{"compound": "adsorbate-free Cu (100) facet", "system": "O atom (bonded to H and C) of intact adsorbed acetic acid, at a coverage of 0.99/nm²", "method": "RPBE ΔSCF on r²SCAN+rVV10 geometries", "O 1s core-level binding energy (CLBE, Fermi-level reference, aligned to one measured peak) [eV]": 533.58}
{"compound": "hydroxylated wurtzite ZnO(0001) (5.6 bridging OH/nm²)", "system": "surface O atom (bonded to H and Zn, and to C of the adsorbate; donating an H bond to O; 0.6 Å above the adsorbate-free surface's top heavy atom) beside intact adsorbed HCOOH, at a coverage of 0.92/nm²", "method": "HSE06 ΔSCF on r²SCAN+rVV10 geometries", "remark": "the slab has an unscreened polarization field; the slab's own field lowers the top's lines by roughly 0.2 eV against the substrate's; at best metastable, as a reacted form is lower; a bond of the surface opens", "O 1s binding energy (referenced to the vacuum level of the adsorbate-free surface, calibrated to one measured line) [eV]": 535.77, "O 1s CLS relative to the substrate component [eV]": 2.66}
{"compound": "clean (100)-oriented MgO surface", "system": "surface O atom (bonded to 4 Mg, and to Si of the adsorbate; 0.3 Å above the adsorbate-free surface's top heavy atom) beside intact adsorbed SiH2I2, at a coverage of 0.71/nm²", "method": "HSE06 ΔSCF on r²SCAN+rVV10 geometries", "remark": "its lab check passed, but had no case like this", "O 1s binding energy (referenced to the vacuum level of the adsorbate-free surface, calibrated to one measured line) [eV]": 535.53, "O 1s CLS relative to the substrate component [eV]": 1.83}
{"compound": "hydroxylated α-cristobalite SiO2(101) (single silanols, 4.9 OH/nm²)", "system": "surface O atom (bonded to Si, and to W of the adsorbate; 0.3 Å below the adsorbate-free surface's top heavy atom) beside the adsorbed product of the step O-WCl4* + NH3 → O-WCl3(NH2)* + HCl (earlier: WCl5 binds at O-H and loses Cl as HCl), at a coverage of 0.61/nm²", "method": "HSE06 ΔSCF on r²SCAN+rVV10 geometries", "remark": "its lab check passed, but had no case like this; the product may have lower forms", "O 1s binding energy (referenced to the vacuum level of the adsorbate-free surface, calibrated to one measured line) [eV]": 537.31, "O 1s CLS relative to the substrate component [eV]": -0.64}
{"compound": "amorphous Al2O3 between W(110) electrodes with 6.2 more O per nm²", "system": "O atom (bonded to 2 Al at 1.77 to 1.87 Å and 1 W at 2.53 Å; bonded to the added W; 4.6 Å into the amorphous Al2O3 from the electrode's outer plane) at W on Al's site (2.4 Å into the amorphous Al2O3 from the electrode's outer plane) in a stack", "method": "LAK ΔSCF on r²SCAN geometries", "remark": "atoms' shifts narrowly missed their lab check; one small model of the interface; the stack has a lower, rebuilt form; includes a wider rearrangement of the stack; the oxide's binding energies are probably too high", "O 1s XPS peak position in binding energy (E_F = 0, calibrated to one measured peak) [eV]": 529.95}
{"compound": "InGaZnO4 (amorphous, 6.9 surface OH per nm²)", "system": "surface O atom (bonded to Ga, and to W of the adsorbate; 0.2 Å below the adsorbate-free surface's top heavy atom; one of 2 alike) beside the adsorbed product of the step O-H* + O-WF5* → (O)2WF4* + HF (earlier: WF6 binds at O-H and loses F as HF), at a coverage of 0.86/nm²", "method": "r²SCAN ΔSCF on r²SCAN+rVV10 geometries", "remark": "its lab check passed, but had no case like this; one small patch, and a learned potential made the glass; the surface is metastable, as it has a lower form; the product may have lower forms", "O 1s binding energy (referenced to the vacuum level of the adsorbate-free surface, calibrated to one measured line) [eV]": 536.64, "O 1s CLS relative to the substrate component [eV]": 2.09, "O 1s CLS in the initial-state approximation, relative to the substrate peak [eV]": 1.56, "final-state contribution to the O 1s core-level shift relative to the substrate peak [eV]": 0.53}
{"compound": "monoclinic-phase HfO2(010) capacitor with Mo(110) electrodes and 5.6 excess O atoms per nm²", "system": "O atom (bonded to 2 Hf at 2.10 to 2.11 Å and 2 Mo at 2.12 to 2.18 Å; 2.6 Å from the defect's centre; 1.7 Å into the monoclinic HfO2(010) from the electrode's outer plane) at interstitial O (1.5 Å outside the electrode's outer plane) in a stack", "method": "LAK ΔSCF on r²SCAN geometries", "remark": "atoms' shifts narrowly missed their lab check; one small model of the interface; the oxide's binding energies are probably too high", "O 1s XPS peak position in binding energy (E_F = 0, calibrated to one measured peak) [eV]": 530.44}
{"compound": "hydroxylated (010) face of beta-Ga2O3 bearing 5.8 terminal and 5.8 bridging OH groups per square nanometer", "system": "O atom (in C2H6GaO3; bonded to 2 O; accepting an H bond from O) of the adsorbed product of the step O-GaMe2* + O3 → O-GaMe(OOOMe)* (earlier: GaMe3 binds at O-H and loses Me as CH4), at a coverage of 0.73/nm²", "method": "r²SCAN ΔSCF on r²SCAN+rVV10 geometries", "remark": "its lab check passed, but had no case like this; the product may have lower forms; less sure, as electrons probably drifted into a level that the hole pulls down", "O 1s binding energy (referenced to the vacuum level of the adsorbate-free surface, calibrated to one measured line) [eV]": 539.77, "O 1s CLS relative to the substrate component [eV]": 4.03, "final-state contribution to the O 1s core-level shift relative to the substrate peak [eV]": 0.44}
{"compound": "TiN(111)/o-Hf0.5Zr0.5O2/TiN(111) heterostructure with extra O at an areal density of 5.6 nm⁻²", "system": "added O atom (bonded to 6 Ti at 2.22 to 2.25 Å; 3.5 Å into the electrode from the electrode's outer plane that the polarization points towards) at O on N's site (3.5 Å into the electrode from the electrode's outer plane that the polarization points towards) in a stack", "method": "PBEsol ΔSCF on r²SCAN geometries", "remark": "atoms' shifts narrowly missed their lab check; one small model of the interface; the oxide has a head-to-head domain wall", "O 1s XPS peak position in binding energy (E_F = 0, calibrated to one measured peak) [eV]": 531.33}
{"compound": "hydroxylated monoclinic ZrO2(-111), with 4.5 bridging OH per nm²", "system": "O atom (bonded to C, and to Zr of the surface) of intact adsorbed MeCHO, coverage 0.75 per nm²", "method": "r²SCAN ΔSCF on r²SCAN+rVV10 geometries", "remark": "its lab check passed, but had no case like this; a bond of the surface opens", "O 1s binding energy (referenced to the vacuum level of the adsorbate-free surface, calibrated to one measured line) [eV]": 535.46, "O 1s CLS relative to the substrate component [eV]": 0.80, "O 1s CLS in the initial-state approximation, relative to the substrate peak [eV]": -0.09, "final-state contribution to the O 1s core-level shift relative to the substrate peak [eV]": 0.89}
{"compound": "bare α-Al2O3(1-102)", "system": "surface O atom (bonded to H and 3 Al; donating an H bond to Cl; 0.1 Å above the adsorbate-free surface's top heavy atom) beside reacted HCl (split into Cl (on Al) and H (on O)), coverage 0.82 per nm²", "method": "HSE06 ΔSCF on r²SCAN+rVV10 geometries", "remark": "its lab check passed, but had no case like this; other products may be lower", "O 1s binding energy (referenced to the vacuum level of the adsorbate-free surface, calibrated to one measured line) [eV]": 537.70, "O 1s CLS relative to the substrate component [eV]": 1.79}
{"compound": "hydroxylated rutile SnO2(110) (OH_t 4.7 nm⁻², OH_br 4.7 nm⁻²)", "system": "O atom (in C2H8NOSn; bonded to H and Sn) of the adsorbed product of the step (O)2Sn(NMe2)2* + H2O → (O)2Sn(NMe2)(OH)* + HNMe2 (earlier: Sn(NMe2)4 binds at O-H and loses NMe2 as HNMe2, then the grafted group loses NMe2 as HNMe2 to another O-H), at a coverage of 0.78/nm²", "method": "r²SCAN ΔSCF on r²SCAN+rVV10 geometries", "remark": "its lab check passed, but had no case like this; one NMe2 had taken a further hydrogen beforehand, which the equation doesn't show; the product may have lower forms", "O 1s binding energy (referenced to the vacuum level of the adsorbate-free surface, calibrated to one measured line) [eV]": 537.03, "O 1s CLS relative to the substrate component [eV]": 1.02, "O 1s CLS in the initial-state approximation, relative to the substrate peak [eV]": -0.30, "final-state contribution to the O 1s core-level shift relative to the substrate peak [eV]": 1.32}
{"compound": "aminated monoclinic HfO2(001), with 3.8 bridging NH2 and 3.8 bridging OH per nm²", "system": "O atom (bonded to Ru, and to Hf of the surface) of intact adsorbed RuO4, coverage 0.95 per nm²", "method": "r²SCAN ΔSCF on r²SCAN+rVV10 geometries", "remark": "its lab check passed, but had no case like this; the surface is metastable, as it has a lower form; less sure, as electrons probably drifted into a level that the hole pulls down", "O 1s binding energy (referenced to the vacuum level of the adsorbate-free surface, calibrated to one measured line) [eV]": 536.72, "O 1s CLS relative to the substrate component [eV]": 2.01, "final-state contribution to the O 1s core-level shift relative to the substrate peak [eV]": -1.04}
{"compound": "hydroxylated hexagonal La2O3(0001) (10.0 OH/nm²)", "system": "surface O atom (bonded to 2 La, and to Si of the adsorbate; 0.1 Å above the adsorbate-free surface's top heavy atom) beside reacted SiCl4 (split into Cl3Si (on O) and Cl (on La)), at a coverage of 0.83/nm²", "method": "r²SCAN ΔSCF on r²SCAN+rVV10 geometries", "remark": "its lab check passed, but had no case like this; one of several forms of this termination; the surface is metastable, as it has a lower form; other products may be lower; a little less sure, as it converged slowly", "O 1s binding energy (referenced to the vacuum level of the adsorbate-free surface, calibrated to one measured line) [eV]": 534.27}
{"compound": "monoclinic HfO2(001) slab confined between the (001) faces of two TaN electrodes", "system": "O atom (bonded to 2 Hf at 1.90 to 1.95 Å with an angle of 140°; 2.5 Å from the defect's centre; 2.7 Å into the monoclinic HfO2(001) from the electrode's outer plane) at an O vacancy (1.9 Å into the monoclinic HfO2(001) from the electrode's outer plane) in a stack", "method": "LAK ΔSCF on r²SCAN geometries", "remark": "atoms' shifts narrowly missed their lab check; one small model of the interface; the stack has a lower, rebuilt form; atoms move off their sites; the oxide's binding energies are probably too high", "O 1s XPS peak position in binding energy (E_F = 0, calibrated to one measured peak) [eV]": 530.60}
{"compound": "TiSi2(001) (Strukturbericht C54, clean surface)", "system": "O atom (bonded to S, and to Si and Ti of the surface) of intact adsorbed SO2, at a coverage of 0.64/nm²", "method": "PBEsol ΔSCF on r²SCAN+rVV10 geometries", "remark": "its lab check passed, but had no case like this; the thin slab distorts; the surface is metastable, as it has a lower form; at best metastable, as a reacted form is lower", "O 1s core-level binding energy (CLBE, Fermi-level reference, aligned to one measured peak) [eV]": 532.09}
{"compound": "TaN(001)/a-Al2O3/TaN(001) (+4.8 O/nm²)", "system": "O atom (bonded to 1 Si at 1.72 Å and 2 Al at 1.84 Å; bonded to the added Si; 3.9 Å into the amorphous Al2O3 from the electrode's outer plane) at Si on Al's site (2.9 Å into the amorphous Al2O3 from the electrode's outer plane) in a stack", "method": "LAK ΔSCF on r²SCAN geometries", "remark": "atoms' shifts narrowly missed their lab check; one small model of the interface; the stack has a lower, rebuilt form; the oxide's binding energies are probably too high", "O 1s XPS peak position in binding energy (E_F = 0, calibrated to one measured peak) [eV]": 533.51}
{"compound": "hydroxylated anatase TiO2(001) slab with 4.7 terminally bound OH per nm² of surface", "system": "surface O atom (bonded to H, and to C of the adsorbate; accepting an H bond from O, donating an H bond to O; 1.3 Å above the adsorbate-free surface's top heavy atom) beside reacted MeCHO (turned into C2H5O2 (with OH from the slab, on Ti)), at a coverage of 0.78/nm²", "method": "r²SCAN ΔSCF on r²SCAN+rVV10 geometries", "remark": "the real surface's full reconstruction is left out; other products may be lower", "O 1s binding energy (referenced to the vacuum level of the adsorbate-free surface, calibrated to one measured line) [eV]": 538.01, "O 1s CLS relative to the substrate component [eV]": 2.36, "O 1s CLS in the initial-state approximation, relative to the substrate peak [eV]": 0.36, "final-state contribution to the O 1s core-level shift relative to the substrate peak [eV]": 2.00}
{"compound": "AlN(0001) with H2O adsorbed on a quarter of the first-layer Al atoms and OH on all the others", "system": "surface O atom (bonded to 2 H and Al; donating an H bond to Cl, donating an H bond to O; level with the adsorbate-free surface's top heavy atom) beside intact adsorbed BCl3, at a coverage of 1.00/nm²", "method": "r²SCAN ΔSCF on r²SCAN+rVV10 geometries", "remark": "its lab check passed, but had no case like this; the slab has an unscreened polarization field; the surface is metastable, as it has a lower form; the slab's own field lowers the top's lines by roughly 0.55 eV against the substrate's; a bond of the surface opens", "O 1s binding energy (referenced to the vacuum level of the adsorbate-free surface, calibrated to one measured line) [eV]": 538.17}
{"compound": "adsorbate-free Co (0001) facet", "system": "O atom (bonded to H and C, and to Co of the surface) of intact adsorbed CF3COOH, at a coverage of 1.19/nm²", "method": "RPBE ΔSCF on r²SCAN+rVV10 geometries", "remark": "its lab check passed, but had no case like this", "O 1s core-level binding energy (CLBE, Fermi-level reference, aligned to one measured peak) [eV]": 533.04}
{"compound": "4H-SiC(0001):OH (all top Si atoms singly terminated)", "system": "surface O atom (bonded to Si, and to C of the adsorbate; level with the adsorbate-free surface's top heavy atom) beside reacted CF2 (turned into CHF2 (with H from the slab, on O)), at a coverage of 1.02/nm²", "method": "HSE06 ΔSCF on r²SCAN+rVV10 geometries", "remark": "an idealized termination; other products may be lower", "O 1s binding energy (referenced to the vacuum level of the adsorbate-free surface, calibrated to one measured line) [eV]": 537.52}
{"compound": "monoclinic HfO2(010) between TiN(001) electrodes with 7.5 more O per nm²", "system": "O atom (bonded to 1 Ti at 1.98 Å and 2 Hf at 2.12 Å; 2.4 Å from the defect's centre; 1.9 Å into the monoclinic HfO2(010) from the electrode's outer plane) at an O vacancy (4.1 Å into the monoclinic HfO2(010) from the electrode's outer plane) in a stack", "method": "r²SCAN ΔSCF", "remark": "atoms' shifts narrowly missed their lab check; one small model of the interface; includes a wider rearrangement of the stack; atoms move off their sites; the defect has rebonded away from its first site; a lower structure may be missing; the oxide's binding energies are probably too high", "O 1s XPS peak position in binding energy (E_F = 0, calibrated to one measured peak) [eV]": 530.45}
{"compound": "(10-10) face of beta-Si3N4 bearing 4.5 NH2 and 4.5 NH species per square nanometre", "system": "O atom (in CHO2; bonded to C, and to Si of the surface) of the adsorbed product of the step NH2* + HCOOH → O2CH* + NH3, at a coverage of 0.76/nm²", "method": "HSE06 ΔSCF on r²SCAN+rVV10 geometries", "remark": "its lab check passed, but had no case like this; the product may have lower forms", "O 1s binding energy (referenced to the vacuum level of the adsorbate-free surface, calibrated to one measured line) [eV]": 537.20}
{"compound": "hydroxylated bixbyite Y2O3(111) surface with 3.1 bridging OH groups per nm²", "system": "O atom (in C2H3O2; bonded to C, and to Y of the surface) of reacted acetic acid (split into C2H3O2 (on Y) and H (on O)), at a coverage of 0.52/nm²", "method": "HSE06 ΔSCF on r²SCAN+rVV10 geometries", "remark": "its lab check passed, but had no case like this; other products may be lower", "O 1s binding energy (referenced to the vacuum level of the adsorbate-free surface, calibrated to one measured line) [eV]": 536.02, "O 1s CLS relative to the substrate component [eV]": 3.21}
{"compound": "clean (110)-oriented InP surface", "system": "O atom (bonded to P of the surface) of reacted N2O (split into N2 (with no bond to the surface) and O (on P)), at a coverage of 0.68/nm²", "method": "PBEsol ΔSCF on r²SCAN+rVV10 geometries", "remark": "its lab check passed, but had no case like this; other products may be lower", "O 1s binding energy (referenced to the vacuum level of the adsorbate-free surface, calibrated to one measured line) [eV]": 534.22}
{"compound": "hydroxylated bixbyite In2O3(111) surface with 3.4 bridging OH groups per nm²", "system": "surface O atom (bonded to 3 In, and to Mg of the adsorbate; 0.4 Å below the adsorbate-free surface's top heavy atom) beside the adsorbed product of the step O-H* + MgCp2 → O-Mg(C5H5)* + CpH, at a coverage of 0.56/nm²", "method": "PBEsol ΔSCF on r²SCAN+rVV10 geometries", "remark": "its lab check passed, but had no case like this; the product may have lower forms", "O 1s binding energy (referenced to the vacuum level of the adsorbate-free surface, calibrated to one measured line) [eV]": 534.11, "O 1s CLS relative to the substrate component [eV]": 0.05}
{"compound": "bare θ-TaN(0001), ending in Ta", "system": "O atom (in CH3O; bonded to C, and to 3 Ta of the surface) of reacted MeOH (split into CH3O (on Ta) and H (on Ta)), at a coverage of 1.12/nm²", "method": "r²SCAN ΔSCF on r²SCAN+rVV10 geometries", "remark": "its lab check passed, but had no case like this; the surface is metastable, as it has a lower form; other products may be lower", "O 1s core-level binding energy (CLBE, Fermi-level reference, aligned to one measured peak) [eV]": 532.62}
{"compound": "Si0.5Ge0.5(100), with OH on each dimer's Si and H on its Ge, on alternate sides of the row", "system": "surface O atom (bonded to Si, and to Ti of the adsorbate; level with the adsorbate-free surface's top heavy atom) beside the adsorbed product of the step O-H* + TiCl4 → O-TiCl3* + HCl, coverage 0.82 per nm²", "method": "r²SCAN ΔSCF on r²SCAN+rVV10 geometries", "remark": "its lab check passed, but had no case like this; one random arrangement of the alloy; the product may have lower forms; less sure, as electrons probably drifted into a level that the hole pulls down", "O 1s binding energy (referenced to the vacuum level of the adsorbate-free surface, calibrated to one measured line) [eV]": 536.04}
{"compound": "clean (111)-oriented Cu2O surface", "system": "surface O atom (bonded to Cu, and to C and Al of the adsorbate; 1.1 Å above the adsorbate-free surface's top heavy atom) beside reacted AlMe2(OiPr) (split into C4H10AlO (on Cu and O) and CH3 (on O)), at a coverage of 0.81/nm²", "method": "HSE06 ΔSCF on r²SCAN+rVV10 geometries", "remark": "its lab check passed, but had no case like this; another termination may be more stable; the surface is metastable, as it has a lower form; includes a rearrangement of the slab; other products may be lower", "O 1s binding energy (referenced to the vacuum level of the adsorbate-free surface, calibrated to one measured line) [eV]": 537.07, "O 1s CLS relative to the substrate component [eV]": 1.40}
{"compound": "clean (10-10)-oriented GaN surface", "system": "O atom (bonded to C; O-C 1.14 Å; one of 2 alike) of intact adsorbed W(CO)6, at a coverage of 1.01/nm²", "method": "PBEsol ΔSCF on r²SCAN+rVV10 geometries", "remark": "its lab check passed, but had no case like this; at best metastable, as a reacted form is lower; less sure, as electrons probably drifted into a level that the hole pulls down", "O 1s binding energy (referenced to the vacuum level of the adsorbate-free surface, calibrated to one measured line) [eV]": 539.15}
{"compound": "Cl/Si(100)-(2×1) (1 ML, one Cl per dimer atom)", "system": "O atom (in C13H17HfO; bonded to C and Hf) of reacted Hf(MeCp)2Me(OMe) (split into C13H17ClHfO (with Cl from the slab, with no bond to the surface) and CH3 (on Si)), at a coverage of 0.42/nm²", "method": "HSE06 ΔSCF on r²SCAN+rVV10 geometries", "remark": "its lab check passed, but had no case like this; other products may be lower", "O 1s binding energy (referenced to the vacuum level of the adsorbate-free surface, calibrated to one measured line) [eV]": 535.93}